Simulation summary

We ran GGA-PBE on Nb3ZrSi4 (Pmm2) and found that its N(E) within ~0.2 eV of EF is 0.515 states/eV per atom.
When CoPd2Mn (Cm) is calculated with GGA-PBE, the N(E) within ~0.2 eV of EF is 0.765 states/eV per atom, the avg. Fermi velocity vF is 3.216 10⁵ m/s, the spin polarisation near the Fermi level is -60.48 % and the largest single-site spin moment (m_max) is 3.690 μB.
We ran LAK on antiperovskite Sc3InB (Pm-3m) and found that its N(E) within ~0.2 eV of EF is 0.862 states/eV per atom.
We ran GGA-PBEsol on AlCuHf2 (P3m1) (with the lattice vectors of Ti2CuAl) and found that its N(E) within ~0.2 eV of EF is 0.611 states/eV per atom and its avg. Fermi velocity vF is 2.969 10⁵ m/s.
We ran GGA-PBEsol on Ni6PtFe (P4/mmm) (sheared by +2.25% between the [100] and [001] axes) and found that its N(E) within ~0.2 eV of EF is 1.228 states/eV per atom, its spin polarisation near the Fermi level is -61.82 %, its largest single-site spin moment (m_max) is 2.798 μB, its strain energy is 2.435 meV/atom and its shear component of the stress tensor is 3.140 GPa.
When HfW (Pm-3m) (+2.4% biaxial strain in the (110) plane) is calculated with GGA-PBEsol, the N(E) within ~0.2 eV of EF is 1.588 states/eV per atom, the avg. Fermi velocity vF is 4.906 10⁵ m/s, the strain energy is 15.76 meV/atom and the mean in-plane stress σ∥ (positive = tensile) is 5.167 GPa.
We ran LDA on RuHfSr2O6 (P4/mmm) and found that its N(E) within ~0.2 eV of EF is 0.427 states/eV per atom and its largest single-site spin moment (m_max) is 0.000 μB.
We ran GGA-PBEsol on Zn5V4 (I4/mmm) (ε_biax = -0.8% in the (001) plane) and found that its N(E) within ~0.2 eV of EF is 0.708 states/eV per atom, its strain energy is 0.880 meV/atom and its mean in-plane stress σ∥ (positive = tensile) is -0.903 GPa.